gas-phase EI fragmentation pathway InH₃(OH₂) + e⁻ → InH₂(OH₂) + H⁺ + 2e⁻ by B2GP-PLYP-D3(BJ)//ωB97X-D3(BJ) (remark: not checked against measurements) → thermochemical threshold energy at 0 K 16.61 eV
a-SiO₂ (4.1 OH/nm²), MoO2Cl2 adsorbed on a full inhibitor layer of 1,3-dimethylimidazol-2-ylidene (bound by IMe + H* → C5H9N2*; 0.7 per nm²), 10 Pa gas pressure, 1.45 nm² cell by transition-state theory on optB88-vdW//r²SCAN+rVV10 (remark: not checked against measurements; one patch of a glass that a learned potential made; the slab has a lower form; with estimated vibrations) → log10 of the equilibrium fractional coverage by the intact molecule, ignoring reactions (400 °C) -2.8
hydrogenated amorphous silicon carbonitride (SiCN:H) with 39% H (modelled as Si36N22C28H54), one NH3 molecule, at one cell's bottleneck, centred 1.9 Å from the nearest atom of the undisturbed glass, closest contact N to H 2.02 Å by r²SCAN on r²SCAN+rVV10 geometries (remark: not checked against measurements; the glass is a bond-switching model) → barrier to permeation (highest point of the easiest path through the glass, relative to the free gas) 0.45 eV, barrier to diffusion (highest point of the easiest path through the glass, relative to the lowest site) 0.83 eV
copper dialuminide (310) (#140), outer planes as cut: Al/Al/Cu2/Al at depths of 0.0/0.1/0.4/0.6 Å, axes: 6.0 × 6.0 × 4.9 Å by r²SCAN+rVV10//rev-vdW-DF2 (remark: not checked against measurements; in this method the crystal is unstable against its neighbouring phases) → surface energy 1.53 J/m2
RhH(CO)₃* dissociation to Rh(CO)₃* + H* at the (111) surface of rhodium by rev-vdW-DF2 (remark: this method missed its lab check) → activation barrier from the adsorbed reactant 0.17 eV
underdense amorphous InGaZnO₄ of density 5.24 g/cm³, Zn atom (bonded to 4 O; 3.26 Å from the defect) at interstitial H (charge -1; as H on metal; nearest metals In at 1.7 Å, Ga at 2.7 Å, Zn at 3.0 Å, Zn at 3.3 Å and Ga at 3.5 Å) by r²SCAN (remark: not checked against measurements; a learned potential made the glass; usually not the lowest form at this charge; without the cell's charged background, about 0.2 eV higher per unit of positive charge; with the core hole its sign may differ) → initial-state Zn 1s binding-energy shift (relative to its element's mean in the defect-free film) 0.00 eV, initial-state Zn 1s binding-energy shift (relative to the same atom without the defect) 0.08 eV
Si(111) with a monolayer of H (one on each outermost Si atom), etch step (*Si)SiH(OH)2 + HF(g) → *SiH + SiHF(OH)2(g) (HF breaking the last Si-Si back bond), lateral cell size: 1.15 nm² by HSE06-D3(BJ)//r²SCAN+rVV10 with a CCSD(T) cluster correction (remark: not checked against measurements) → adsorption energy before reaction (negative if bound) -0.39 eV, reaction energy (from the separated reactants to the separated products) -1.36 eV, reaction energy (from the separated reactants to the adsorbed products, before desorption) -1.60 eV, desorption energy of the gaseous product 0.25 eV
reaction of Hf(OH)₃(OAl(OH)₂(H₂O)) with H₂O₂ in water to yield Hf(OH)₃(OOH) and Al(OH)₃(H₂O), un-ionized molecules at 1 M in pure water, without explicit solvation by PBE0-D3(BJ)/SMD//B3LYP-D4 (remark: checked against only a few measurements) → Gibbs energy of reaction at 25 °C 17.6 kJ/mol
gas-phase dissociation Rh(chd) → Rh + chd, chd: 1,3-cyclohexadiene by PBE0-D3(BJ)//ωB97X-D3(BJ) (remark: not checked against measurements; a ground state's spin is unsure; an atom's spin-orbit lowering may be too small) → bond dissociation energy at 0 K 1.96 eV
gas-phase ion-pair formation e⁻ + GeH3(OMe) → GeH2(OMe)⁺ + H⁻ + e⁻ by CCSD(T)//ωB97X-D3(BJ) (remark: not checked against measurements) → thermochemical threshold energy at 0 K 10.07 eV
gaseous Sc(OH), name: hydroxoscandium by r²SCAN-D4//ωB97X-D3(BJ) → electronic energy of the triplet relative to the singlet 0.08 eV
the gas-phase reaction Ru(C2H5)Cp(CO) + Si(OH)(OSiH3)3 → RuH(OSi(OSiH3)3)(C2H5)Cp(CO), second reactant: a molecular model of a lone silanol; surface modeled: silica by PW6B95-D3(BJ)//ωB97X-D3(BJ) (remark: not checked against measurements) → activation enthalpy at 298 K (from separated reactants, singlet path) 65.7 kJ/mol
GaSb (F-43m), Sn on Sb's site at the intrinsic stacking fault on (111), charge -1 by r²SCAN (remark: not checked against measurements) → segregation energy (on the site nearest the fault plane, negative if bound, from the side of the polar fault on which the guest's energy is lower) 0.033 eV, segregation energy (on the lowest site near the fault, negative if bound, from the side of the polar fault on which the guest's energy is lower) 0.011 eV
unsupported 6-cation-layer (010) slab cleaved from ferroelectric o-Hf₀.₅Zr₀.₅O₂ (Pca21), c is the polar axis, cation planes alternate between Hf and Zr, in-plane strain -1.5% (biaxial), nothing adsorbed by r²SCAN+rVV10 (remark: not checked against measurements) → mean cation Bader charge in cation layer 1 (counted from the surface, mean of both faces) 2.58 e, mean cation Bader charge in cation layer 2 (counted from the surface, mean of both faces) 2.66 e, mean cation Bader charge in cation layer 3 (counted from the surface, mean of both faces) 2.67 e
amorphous HfO2 on amorphous InGaZnO4, O atom (bonded to 3 Ga at 1.87 to 1.92 Å; 3.0 Å from the defect's centre; 4.6 Å into the amorphous InGaZnO4 from the interface) at an O vacancy (charge +2; 6.5 Å into the amorphous InGaZnO4 from the interface) in a stack by PBEsol ΔSCF on HSE06 geometries (remark: atoms' shifts narrowly missed their lab check; one small model of the interface) → core-level O 1s binding-energy shift (relative to the mean line inside the amorphous InGaZnO4 without the defect) 1.19 eV, initial-state part of the O 1s shift (relative to the mean line inside the amorphous InGaZnO4 without the defect) 0.96 eV, final-state (screening) part of the O 1s shift (relative to the mean line inside the amorphous InGaZnO4 without the defect) 0.23 eV
AlN(101̄0) with full NH₂ coverage of the surface Al sites and full H coverage of the surface N sites (one per site), reaction N-H* + AlMe3 → N-AlMe2* + CH4 (first ligand exchange), 0.93 nm² simulation cell by transition-state theory on rev-vdW-DF2//r²SCAN+rVV10 (remark: r2SCAN+rVV10 missed its lab check on barriers; a higher saddle may lie on the way; other bonds change too) → log10 of the rate constant of crossing the barrier in s⁻¹ (from the adsorbed state, 100 °C) -0.4, log10 of the rate constant of crossing the barrier in s⁻¹ (from the adsorbed state, 200 °C) 2.3, log10 of the rate constant of crossing the barrier in s⁻¹ (from the adsorbed state, 300 °C) 4.0, log10 of the rate constant of crossing the barrier in s⁻¹ (from the adsorbed state, 400 °C) 5.2